Calculated properties

formula & system & functional & remark & C$\bar{1}$3 A$_{iso}$ for the atom with the most unpaired spin in the -1 charge state [MHz] \\
\hline
C substituting for Si near the interface of nitrided SiO$_2$ with 4H-SiC(11$\bar{2}$0) & at a depth of 3.7 Å in the 4H-SiC from interface 1, site bound to 4 C & HSE & one site in one model; this method missed its lab check & 127.5 \\